Simulation summary

tetragonal PdPtZn (I4mm) by DFT-PBEsol => near-Fermi-level density of states (DOS, window half-width ≈ 0.2 eV) 0.378 states/eV per atom, ⟨v<sub>F</sub>⟩ 8.037 10⁵ m/s, polycrystalline shear modulus in the Voigt-Reuss-Hill approximation 65.97 GPa, Hill-averaged Young's modulus 178.7 GPa, C<sub>11</sub> 306.2 GPa, C<sub>12</sub> 123.4 GPa
rhombohedral C<sub>2</sub>NbSc (R-3m) by MS2 => near-Fermi-level density of states (DOS, window half-width ≈ 0.2 eV) 0.144 states/eV per atom
A15 IrNb<sub>3</sub> by DFT (r2SCAN) => near-Fermi-level density of states (DOS, window half-width ≈ 0.2 eV) 0.565 states/eV per atom
monoclinic HfNb<sub>5</sub> (C2/m), -1% [100] uniaxial strain by DFT-PBEsol => near-Fermi-level density of states (DOS, window half-width ≈ 0.2 eV) 1.516 states/eV per atom, energy relative to the unstrained structure 0.303 meV per atom, axial stress under uniaxial loading (tensile positive) -0.622 GPa
Na2TiCrS4 (P2/m) by optB86b-vdW => near-Fermi-level density of states (DOS, window half-width ≈ 0.2 eV) 0.450 states/eV per atom, spin polarization near E<sub>F</sub> 74.97 %, largest single-site spin moment (m<sub>max</sub>) 3.080 Bohr magnetons
tetragonal VGe<sub>2</sub> (vanadium digermanide) (I4/mmm) by DFT (LDA) => near-Fermi-level density of states (DOS, window half-width ≈ 0.2 eV) 0.417 states/eV per atom, ⟨v<sub>F</sub>⟩ 4.894 10⁵ m/s
Ca2HfSe4 (I4/mmm) by OFR2 => near-Fermi-level density of states (DOS, window half-width ≈ 0.2 eV) 0.054 states/eV per atom
tetragonal Cu<sub>2</sub>NbZr (P4mm) by MS-B86bl => near-Fermi-level density of states (DOS, window half-width ≈ 0.2 eV) 0.443 states/eV per atom, ⟨v<sub>F</sub>⟩ 4.550 10⁵ m/s
TiAl2Si (I-4m2) by TPSS => near-Fermi-level density of states (DOS, window half-width ≈ 0.2 eV) 0.230 states/eV per atom, ⟨v<sub>F</sub>⟩ 2.886 10⁵ m/s
orthorhombic Ag<sub>2</sub>InZn (Cmmm) by DFT (LDA) => near-Fermi-level density of states (DOS, window half-width ≈ 0.2 eV) 0.275 states/eV per atom, ⟨v<sub>F</sub>⟩ 10.59 10⁵ m/s
D022 Pd<sub>3</sub>Ta, +3.6% [100] uniaxial strain by hybrid DFT (HSE06) => near-Fermi-level density of states (DOS, window half-width ≈ 0.2 eV) 0.281 states/eV per atom, ⟨v<sub>F</sub>⟩ 6.714 10⁵ m/s, energy relative to the unstrained structure 9.862 meV per atom, axial stress under uniaxial loading (tensile positive) 5.804 GPa
TiZn2 (P-62m) by r2SCAN+SOC (remark: doubtful: the average over energy may be far from the value at the Fermi level itself, and can even change the other way) => near-Fermi-level density of states (DOS, window half-width ≈ 0.2 eV) 0.486 states/eV per atom
Y2SiS (R-3m) by DFT (r2SCAN) => near-Fermi-level density of states (DOS, window half-width ≈ 0.2 eV) 0.232 states/eV per atom, ⟨v<sub>F</sub>⟩ 4.727 10⁵ m/s
NaCl-type lanthanum monoxide, under biaxial strain of +3% in the (001) plane, other dimensions fixed by LAK => near-Fermi-level density of states (DOS, window half-width ≈ 0.2 eV) 0.556 states/eV per atom, ⟨v<sub>F</sub>⟩ 6.580 10⁵ m/s, energy relative to the unstrained structure 25.67 meV per atom, direction-averaged in-plane stress σ<sub>ip</sub> (positive for tension) 7.405 GPa
rhombohedral LaBr<sub>2</sub> (lanthanum dibromide) (R3m), under biaxial strain of -1.2% in the (0001) plane by r2SCAN+D4 (remark: doubtful: the average over energy may be far from the value at the Fermi level itself, and can even change the other way) => near-Fermi-level density of states (DOS, window half-width ≈ 0.2 eV) 1.460 states/eV per atom
orthorhombic CoNiW<sub>2</sub> (Pmm2), lattice parameters set to W<sub>2</sub>RuNi values by DFT-PBEsol => near-Fermi-level density of states (DOS, window half-width ≈ 0.2 eV) 0.764 states/eV per atom, ⟨v<sub>F</sub>⟩ 3.558 10⁵ m/s
rhombohedral Pd<sub>2</sub>SbSr (R-3m) by BEEF-vdW => near-Fermi-level density of states (DOS, window half-width ≈ 0.2 eV) 0.492 states/eV per atom, ⟨v<sub>F</sub>⟩ 5.498 10⁵ m/s
cubic GaSbV<sub>6</sub> (Pm-3), lattice parameters set to V<sub>6</sub>SnSb values by DFT (LDA) => near-Fermi-level density of states (DOS, window half-width ≈ 0.2 eV) 1.718 states/eV per atom
tetragonal Nb<sub>2</sub>Pt<sub>3</sub> (I4/mmm), lattice parameters set to Hf<sub>2</sub>Pt<sub>3</sub> values by DFT (r2SCAN) => near-Fermi-level density of states (DOS, window half-width ≈ 0.2 eV) 0.967 states/eV per atom
trigonal Cd<sub>4</sub>Li<sub>5</sub> (P-3m1) by DFT (r2SCAN) => near-Fermi-level density of states (DOS, window half-width ≈ 0.2 eV) 0.354 states/eV per atom
orthorhombic GePb (Pmma) by DFT-PBEsol (remark: doubtful: it relaxed to a cell whose proportions differ from the given one's by over 8%) => near-Fermi-level density of states (DOS, window half-width ≈ 0.2 eV) 0.372 states/eV per atom, ⟨v<sub>F</sub>⟩ 7.444 10⁵ m/s
trigonal Co<sub>2</sub>MgNdP<sub>2</sub> (P-3m1) by BEEF-vdW => near-Fermi-level density of states (DOS, window half-width ≈ 0.2 eV) 0.755 states/eV per atom, spin polarization near E<sub>F</sub> 14.62 %, largest single-site spin moment (m<sub>max</sub>) 3.127 Bohr magnetons
orthorhombic Ga<sub>3</sub>PdSr<sub>2</sub> (Pmm2) by DFT (r2SCAN) => near-Fermi-level density of states (DOS, window half-width ≈ 0.2 eV) 0.547 states/eV per atom, direction-averaged Drude plasma frequency 4.257 eV, ρ × λ (directional average) 17.48 10⁻¹⁶ Ω m²
1T-molybdenum ditelluride by mTASK => near-Fermi-level density of states (DOS, window half-width ≈ 0.2 eV) 0.305 states/eV per atom, ⟨v<sub>F</sub>⟩ 3.432 10⁵ m/s
trigonal Hf<sub>2</sub>N (dihafnium nitride) (P-3m1) by DFT-PBEsol => near-Fermi-level density of states (DOS, window half-width ≈ 0.2 eV) 0.815 states/eV per atom, ⟨v<sub>F</sub>⟩ 3.006 10⁵ m/s, direction-averaged Drude plasma frequency 4.214 eV, in-plane Drude plasma frequency 4.020 eV, unscreened plasma frequency along c 4.578 eV, ρ × λ (directional average) 10.26 10⁻¹⁶ Ω m²
hexagonal C<sub>2</sub>VZr (P6<sub>3</sub>/mmc) by DFT (LDA) => near-Fermi-level density of states (DOS, window half-width ≈ 0.2 eV) 0.474 states/eV per atom
orthorhombic MnP (manganese phosphide) (Cmcm) by r2SCAN+rVV10 => near-Fermi-level density of states (DOS, window half-width ≈ 0.2 eV) 0.658 states/eV per atom, ⟨v<sub>F</sub>⟩ 2.104 10⁵ m/s
TiMoSi (P-62m) by M11-L (remark: doubtful: the average over energy may be far from the value at the Fermi level itself, and can even change the other way) => near-Fermi-level density of states (DOS, window half-width ≈ 0.2 eV) 0.841 states/eV per atom
trigonal PtZn<sub>2</sub> (P-3m1), lattice parameters set to PtAu<sub>2</sub> values by vdW-DF-C09 => near-Fermi-level density of states (DOS, window half-width ≈ 0.2 eV) 0.469 states/eV per atom, ⟨v<sub>F</sub>⟩ 7.647 10⁵ m/s
NiAs-type scandium monotelluride, under biaxial strain of +2% in the (11-20) plane, other dimensions fixed by DFT-PBEsol => near-Fermi-level density of states (DOS, window half-width ≈ 0.2 eV) 0.857 states/eV per atom, ⟨v<sub>F</sub>⟩ 2.981 10⁵ m/s, energy relative to the unstrained structure 10.27 meV per atom, direction-averaged in-plane stress σ<sub>ip</sub> (positive for tension) 3.141 GPa
orthorhombic BRe (Pnma) by hybrid DFT (HSE06) => near-Fermi-level density of states (DOS, window half-width ≈ 0.2 eV) 0.416 states/eV per atom
hexagonal HfNSbZr (P-6m2) by LDA+SOC => near-Fermi-level density of states (DOS, window half-width ≈ 0.2 eV) 0.416 states/eV per atom